- bare tungsten(110), reaction Ru(EtCp)2 → C14H17Ru* + H* (by C-H scission; Ru(EtCp)2 = bis(ethylcyclopentadienyl)ruthenium) at a full inhibitor layer of acetylacetone (enol) (bound by Hacac → C5H7O2* + ½ H2; 2.7 per nm²), surface cell area 1.48 nm², p = 10 Pa: transition-state theory on r²SCAN+rVV10 (remark: not checked against measurements; an unconfirmed saddle; assumes that the H is carried off; with estimated vibrations) log10 of the net turnover frequency in s⁻¹ at 150 °C, neglecting competing reactions -13.0, log10 of the net turnover frequency in s⁻¹ at 250 °C, neglecting competing reactions -10.9, log10 of the net turnover frequency in s⁻¹ at 350 °C, neglecting competing reactions -9.4
- amorphous SiO2 with 4.1 OH per 100 Å² of surface, reaction O-H* + Hf(OiPr)4 → O-Hf(OiPr)3* + iPrOH (Hf(OiPr)4 = tetraisopropoxohafnium) at a full inhibitor layer of acetic acid (bound by AcOH + OH* → C2H3O2* + H2O; 3.4 per nm²), surface cell area 1.45 nm², p = 10 Pa: transition-state theory on optB88-vdW//r²SCAN+rVV10 (remark: not checked against measurements; from a constrained structure, not a true saddle; one patch of a glass that a learned potential made; the separated products may be too high; the slab has a lower form; the true top may be higher; with estimated vibrations) log10 of the net turnover frequency in s⁻¹ at 150 °C, neglecting competing reactions 3.5, log10 of the net turnover frequency in s⁻¹ at 250 °C, neglecting competing reactions 3.9, log10 of the net turnover frequency in s⁻¹ at 350 °C, neglecting competing reactions 2.9
- amorphous Al2O3 with 7.2 OH per 100 Å² of surface, reaction Mo(cht)(CO)3 → Mo(cht)(CO)2* + CO (Mo(cht)(CO)3 = tricarbonyl(cycloheptatriene)molybdenum) at a full inhibitor layer of (dimethylamino)trimethylsilane (bound by SiMe3(NMe2) + H* → SiC3H9* + C2H7N; 2.7 per nm²), surface cell area 1.11 nm², p = 10 Pa: transition-state theory on HSE06-D3(BJ)//r²SCAN+rVV10 (remark: not checked against measurements; a spectator ligand has slipped on or left its metal; one patch of a glass that a learned potential made; the slab has a lower form; with estimated vibrations) log10 of the net turnover frequency in s⁻¹ at 150 °C, neglecting competing reactions -19.8, log10 of the net turnover frequency in s⁻¹ at 250 °C, neglecting competing reactions -16.4, log10 of the net turnover frequency in s⁻¹ at 350 °C, neglecting competing reactions -14.1
- 0.25 ML O(hcp)/Ru(0001) in the (2×2) phase, reaction aniline → C6H7N* (in which its C bonds to the surface's O), surface cell area 1.01 nm², p = 10 Pa: transition-state theory on rev-vdW-DF2//r²SCAN+rVV10 (remark: this method missed its lab check on sticking probabilities; the product can fall back, so it assumes a further step that takes 1 s; with estimated vibrations) log10 of the net turnover frequency in s⁻¹ at 150 °C, neglecting competing reactions 0.3, log10 of the net turnover frequency in s⁻¹ at 250 °C, neglecting competing reactions 0.3, log10 of the net turnover frequency in s⁻¹ at 350 °C, neglecting competing reactions -1.7, log10 of the net turnover frequency in s⁻¹ at 450 °C, neglecting competing reactions -3.4
- amorphous Si3N4 with 4.3 NH2 and 4.3 NH per nm², reaction [C4H8O]* + Ru(tmm)(CO)3 → [C4H8O]Ru(tmm)(CO)2* + CO (Ru(tmm)(CO)3 = tricarbonyl(trimethylenemethane)ruthenium) at a full inhibitor layer of butanal (bound by butanal → C4H8O*; 0.9 per nm²), 1.16 nm² cell, gas at 10 Pa: transition-state theory on r²SCAN+rVV10 (remark: not checked against measurements; a spectator ligand has slipped on or left its metal; its edge-sharing tetrahedra may be unusually reactive; one patch of a glass that a learned potential made; the slab has a lower form; with estimated vibrations) log10 of the net turnover frequency in s⁻¹ at 150 °C, neglecting competing reactions -27.9, log10 of the net turnover frequency in s⁻¹ at 250 °C, neglecting competing reactions -22.6, log10 of the net turnover frequency in s⁻¹ at 350 °C, neglecting competing reactions -19.0
- Si(100)-(2×1), with one H on each dimer atom, reaction Mo(C6H6)2 → Mo(C6H6)* + C6H6, 1.18 nm² cell, gas at 10 Pa: transition-state theory on r²SCAN+rVV10 (remark: this method missed its lab check on sticking probabilities; a lower path may exist; a structure isn't fully relaxed; other bonds change too; the saddle covers only part of the step) log10 of the net turnover frequency in s⁻¹ at 150 °C, neglecting competing reactions -12.5, log10 of the net turnover frequency in s⁻¹ at 250 °C, neglecting competing reactions -9.9, log10 of the net turnover frequency in s⁻¹ at 350 °C, neglecting competing reactions -8.2, log10 of the net turnover frequency in s⁻¹ at 450 °C, neglecting competing reactions -6.9
- hydroxylated monoclinic ZrO2 (-111) surface with a bridging OH density of 4.5 nm⁻², reaction O-H* + Zr(NMe2)4 → O-Zr(NMe2)3* + HNMe2 (Zr(NMe2)4 = tetrakis(dimethylamido)zirconium) at a full inhibitor layer of acetic acid (bound by AcOH + OH* → C2H3O2* + H2O; 4.5 per nm²), less one molecule per cell,, surface cell area 1.33 nm², p = 10 Pa: transition-state theory on HSE06-D3(BJ)//r²SCAN+rVV10 (remark: not checked against measurements; an unconfirmed saddle; with estimated vibrations) log10 of the net turnover frequency in s⁻¹ at 150 °C, neglecting competing reactions 4.2, log10 of the net turnover frequency in s⁻¹ at 250 °C, neglecting competing reactions 4.1, log10 of the net turnover frequency in s⁻¹ at 350 °C, neglecting competing reactions 3.4
- bare molybdenum(110), reaction MoOF4 → MoOF3* + F* at a full inhibitor layer of (dimethylamino)trimethylsilane (bound by SiMe3(NMe2) → SiC5H14N* + ½ H2; 2.0 per nm²), less one molecule per cell,, surface cell area 1.54 nm², p = 10 Pa: transition-state theory on rev-vdW-DF2//r²SCAN+rVV10 (remark: not checked against measurements; an upper limit; its electronic state is in doubt; with estimated vibrations) log10 of the net turnover frequency in s⁻¹ at 250 °C, neglecting competing reactions 4.2, log10 of the net turnover frequency in s⁻¹ at 400 °C, neglecting competing reactions 4.2, log10 of the net turnover frequency in s⁻¹ at 550 °C, neglecting competing reactions 4.1
- bare copper(111), reaction Ru(dmbd)(CO)3 → Ru(dmbd)(CO)2* + CO* (Ru(dmbd)(CO)3 = tricarbonyl(2,3-dimethylbutadiene)ruthenium) at a full inhibitor layer of 3-hexyne (bound by hexyne → C6H9* + ½ H2; 2.7 per nm²), less one molecule per cell,, surface cell area 1.48 nm², p = 10 Pa: transition-state theory on optB88-vdW//r²SCAN+rVV10 (remark: not checked against measurements; from a constrained structure, not a true saddle; the inhibitors move aside, over an unknown barrier; the product can fall back, so it assumes a further step that takes 1 s; the top may be a constrained point on the way into the layer; with estimated vibrations) log10 of the net turnover frequency in s⁻¹ at 150 °C, neglecting competing reactions -13.7, log10 of the net turnover frequency in s⁻¹ at 250 °C, neglecting competing reactions -14.2, log10 of the net turnover frequency in s⁻¹ at 350 °C, neglecting competing reactions -14.6
- amorphous HfO2 with 6.7 OH per nm², reaction O-H* + HfCpCl3 → O-HfCl3* + CpH (HfCpCl3 = trichloro(cyclopentadienyl)hafnium) at a full inhibitor layer of bis(dimethylamino)dimethylsilane (bound by SiMe2(NMe2)2 + H* → SiC4H12N* + C2H7N; 1.7 per nm²), 1.19 nm² cell, gas at 10 Pa: transition-state theory on HSE06-D3(BJ)//r²SCAN+rVV10 (remark: not checked against measurements; one patch of a glass that a learned potential made; with estimated vibrations) log10 of the net turnover frequency in s⁻¹ at 150 °C, neglecting competing reactions -8.9, log10 of the net turnover frequency in s⁻¹ at 250 °C, neglecting competing reactions -7.6, log10 of the net turnover frequency in s⁻¹ at 350 °C, neglecting competing reactions -6.7
- bare TiN(100), reaction MoOF4 → MoOF3* + F* at a full inhibitor layer of aniline (bound by aniline → C6H6N* + ½ H2; 4.5 per nm²), less one molecule per cell,, 1.78 nm² cell, gas at 10 Pa: transition-state theory on optB88-vdW//r²SCAN+rVV10 (remark: not checked against measurements; from a constrained structure, not a true saddle; with estimated vibrations) log10 of the net turnover frequency in s⁻¹ at 250 °C, neglecting competing reactions 4.2, log10 of the net turnover frequency in s⁻¹ at 400 °C, neglecting competing reactions 4.2, log10 of the net turnover frequency in s⁻¹ at 550 °C, neglecting competing reactions 4.1